Q: What does r2SCAN+rVV10 give for MoO2Cl2 (space group Cc)?
A: The average distance from the Cl site to its first coordination shell is 2.293 Å.

Q: What does r²SCAN give for MgCdZnSe2S (space group C2)?
A: The volumetric mass density is 4.401 g/cm3, the average distance from each atom to its closest neighbor is 2.463 Å, the lattice parameter a is 5.807 Å, the b-axis lattice constant is 17.57 Å, the lattice constant c is 5.801 Å and the lattice parameter β (conventional cell) is 90.14 degrees.

Task: estimate the MACE-MPA-0 (machine-learned potential) result for Y<sub>2</sub>Zn<sub>4</sub>Al<sub>3</sub>Ga (space group No. 21).
Answer: heat of formation -0.4 eV per atom

Task: estimate the HSE result for Mg<sub>2</sub>Zn<sub>3</sub>S<sub>3</sub>Se<sub>2</sub> (space group No. 160).
Answer: calculated min. direct gap 2.916 eV

Task: estimate the MACE-MPA-0+D3(BJ) (machine-learned potential) result for monoclinic Ba4Tl3InBiAs3 (space group Cm).
Answer: isotropic aggregate V<sub>S</sub> 1.614 km/s and θ<sub>D</sub> from the mean sound velocity 164.2 K

Q: What does GGA-PBEsol give for Cu<sub>2</sub>ZnSiS<sub>4</sub> (space group No. 7) ((001)-plane biaxial strain: -1.5%)?
A: The static k value is 10.

Q: What does HISS give for CoNiCuSn2 (space group P3m1) (+2% biaxial strain in the (11-20) plane, other dimensions held)?
A: The DOS within ~0.2 eV of E<sub>F</sub> is 0.366 states/eV per atom, the strain energy is 11.68 meV atom⁻¹ and the average of the two in-plane principal stresses (tension taken as positive) is 5.763 GPa.

Task: estimate the GGA-PBEsol result for CuInGe<sub>2</sub>O<sub>6</sub> (space group No. 146).
Answer: average volume per atom 10 A^3/atom